First-principles data

r2SCAN+rVV10 gives ordered Ga$_{0.5}$Al$_{1.5}$Se$_{0.5}$Te$_{2.5}$ (Pm, no. 6) a mass density of 4.954 g cm⁻³, an average nearest-neighbor distance ⟨d$_{NN}$⟩ of 2.563 Å, an a of 7.103 Å, a lattice parameter b of 4.023 Å, a lattice parameter c of 10.53 Å and an angle between the a and c axes of the conventional cell of 104.8 deg. DFT-r2SCAN gives AuCuIn$_2$Se$_4$ (I$\bar{4}$, no. 82) (remark: without LO-TO splitting) a highest Γ-point phonon frequency of 211 cm^-1.